Task: estimate the hybrid DFT (HSE06) result for Pb on Al's site in α-Al2O3 (space group R-3c) (charge +1).
Answer: Pb-O bond length (3 nearest O atoms) 2.01 Å, spring constant along the Pb–O axis for each of the 3 nearest O atoms 17.0 eV/Å², lead–oxygen separation for the 4th to 6th closest neighbouring oxygen atoms 2.18 Å and bond-stretching force constant k between Pb and its 4th through 6th closest O atoms 6.9 eV/Å²

Q: What does DFT (r2SCAN) give for substitutional Pb on the Mg site (Pb_Mg) in B1 magnesium monoxide (electrically neutral)?
A: The Pb-O bond length (6 nearest O atoms) is 2.33 Å and the spring constant along the Pb–O axis for each of the 6 nearest O atoms is 5.5 eV/Å².